Computed values

a collision-limit estimate on r2SCAN-D4//PBE0-D3(BJ) gives the gas-phase reaction SnCl2(NH2)2 → SnCl(NH2)2 + Cl (remark: not checked against measurements) an upper limit of log10 k∞ (k∞ in s⁻¹) at 200 °C of -21.9, an upper limit of log10 k∞ (k∞ in s⁻¹) at 300 °C of -15.1 and an upper limit of log10 k∞ (k∞ in s⁻¹) at 400 °C of -10.3.
r²SCAN predicts that antipolar orthorhombic (Pbca) ZrO2 with La on 6.25% of the cation sites, Ga on 6.25% of the cation sites and compensating vacancies on 3.12% of the O sites (stress-free, one quasi-random Zr28La2Ga2O62 cell) (remark: not checked against measurements) has a pseudocubic short-axis length of 5.087 Å, an intermediate pseudocubic lattice parameter of 5.150 Å and a largest pseudocubic lattice parameter of 5.244 Å.
r2SCAN+rVV10 gives polar orthorhombic (Pca21) ZrO2 with Ba on 3.12% of the cation sites and compensating vacancies on 1.56% of the O sites ((111) film at +1% biaxial strain, one quasi-random Zr31BaO63 cell, single domain, axis 1 the long one and 3 along the polarization as counted from fluorite) (remark: not checked against measurements) an out-of-plane d33,f of a substrate-clamped film of -2.31 pm/V.
transition-state theory on r2SCAN+rVV10 predicts that the reaction CH3* + H* → CH4(g) (recombinative desorption) at two bonded surface atoms (Ge-CH3 and Ge-H) on H/Si(110) surface, H-covered everywhere but the reaction site (1.25 nm² cell) (remark: this method missed its lab check on barriers) has a log10 of the rate constant in s⁻¹ from the start of the path at 400 °C of -5.3, a log10 of the rate constant in s⁻¹ from the start of the path at 600 °C of -0.9, a log10 of the rate constant in s⁻¹ from the start of the path at 800 °C of 1.8 and a log10 of the rate constant in s⁻¹ from the start of the path at 1000 °C of 3.7.
DD-RSH-CAM gives Cr on La's site in hexagonal La2O3 (P-3m1) a shortest Cr–O bond length, q = 0 of 1.86 Å, a magnitude of the Cr displacement from its lattice site for defect charge 0 of 0.70 Å, a shortest Cr–O bond length, q = -1 of 2.00 Å, a magnitude of the Cr displacement from its lattice site for defect charge -1 of 0.94 Å, a shortest Cr–O bond length, q = -3 of 1.98 Å and a magnitude of the Cr displacement from its lattice site for defect charge -3 of 1.01 Å.
rev-vdW-DF2//r2SCAN+rVV10 predicts that the reaction O-H* + Ru(EtCp)2 → O-Ru(EtCp)* + EtCpH (Ru(EtCp)2 = bis(ethylcyclopentadienyl)ruthenium) at a full inhibitor layer of acetylacetone (enol) (bound by Hacac + OH* → C5H7O2* + H2O; 3.6 per nm²), less one molecule per cell, on a-Al2O3 with an OH site density of 7.2 sites/nm² (1.11 nm² cell) (remark: not checked against measurements; an unconfirmed saddle; one patch of a glass that a learned potential made; the slab has a lower form) has a TS energy relative to separated reactants of 2.23 eV, an activation barrier relative to the adsorbed state of 2.88 eV and a change in transition-state energy on inhibition, inhibited minus uninhibited, most favourable site on each surface of 1.29 eV.
RPBE//rev-vdW-DF2 predicts that the reaction TiH(NH2)* → TiH* + NH2* on N/Ti-terminated TiN(100) has a forward activation barrier from the adsorbed reactant of 2.00 eV.
PBEsol + Boltzmann transport with electron-phonon scattering gives LiNi2Si (Fm-3m) (remark: the same calculation in r2SCAN missed its lab check) a phonon-limited electrical resistivity at 295 K of 5.92 μΩ-cm and an electron mean free path λ at 295 K, from the ρλ product and the phonon-limited resistivity of 10.6 nm.
r2SCAN-D4//ωB97X-D3(BJ) gives gaseous IrMeF2 (name: difluoro(methyl)iridium) (remark: the singlet is spin-contaminated, so the true gap is probably about twice this) an electronic energy of the singlet state with respect to the triplet state of 0.34 eV.
scalar-relativistic r2SCAN predicts that an isolated system of two neutral oxygen atoms (lowest electronic state found, the interaction energy over the bare nuclei's repulsion) (remark: not checked against measurements) has a Coulomb screening factor for atoms 0.8 Å apart of 0.0120, a Coulomb screening factor for atoms 0.9 Å apart of 0.00247, a Coulomb screening factor for atoms 1 Å apart of -0.00310 and a Coulomb screening factor for atoms 1.1 Å apart of -0.00606.
LAK on r2SCAN geometries gives an In atom (bonded to 5 O; 2.94 Å from the defect) at an O vacancy (charge 0; the missing O was bonded to 2 Ga and 1 Zn; nearest metals Ga at 1.4 Å, Ga at 1.5 Å, Zn at 2.8 Å, In at 2.9 Å and In at 3.4 Å) in InGaZnO4 in the amorphous phase (remark: such values missed their lab check, which had only other elements; a learned potential made the glass; includes a lasting rearrangement of the glass) a ¹¹⁵In quadrupolar coupling constant C_Q of -221 MHz.
r²SCAN predicts that the Σ41 (540)[001] symmetric tilt grain boundary in fcc Cu (remark: a lower structure may exist; may depend on the cell's size) has a minimum Cu–Cu separation of 2.29 Å.
PBEsol at r2SCAN's lattice gives the Si_Ga-H_i associate in β-Ga2O3 (charge 0, at a 4-fold site of Ga, C1 symmetry, local vibrational mode: the 3rd highest of 5, a bend or wag of H across its bonds to Si and Ga) a harmonic wavenumber ν̃ of 1124 1/cm.
ωB97M-V without VV10//ωB97X-D3(BJ) predicts that gaseous SnF4(NH3) (name: amminetetrafluorotin) has a permanent electric dipole moment of 6.68 D.
LAK on r2SCAN geometries predicts that an In atom (bonded to 6 O at 2.13 to 2.18 Å) in In2O3 in the amorphous phase (defect-free, quenched sample 1) (remark: such values missed their lab check, which had only other elements; a learned potential made the glass) has a ¹¹⁵In quadrupolar coupling constant C_Q of -111 MHz.
transition-state theory with Eckart tunneling on PBE0-D3(BJ)//ωB97X-D3(BJ) gives the vapor-phase ligand metathesis of HfCl4 with SiH2I2 giving HfCl3I and SiH2ClI (remark: not checked against measurements) a log10 k at 100 °C (high-pressure limit, k in cm³ molecule⁻¹ s⁻¹) of -25.1, a log10 k at 200 °C (high-pressure limit, k in cm³ molecule⁻¹ s⁻¹) of -22.9, a log10 k at 300 °C (high-pressure limit, k in cm³ molecule⁻¹ s⁻¹) of -21.5 and a log10 k at 400 °C (high-pressure limit, k in cm³ molecule⁻¹ s⁻¹) of -20.5.